compound & space group & method & remark & maximum zone-center phonon frequency (no LO-TO splitting) [1/cm] \\
\hline
Ta$_{2}$WTi$_{2}$ & I4mm & PET-OMat-S (machine-learned potential) & without LO-TO splitting & 224 \\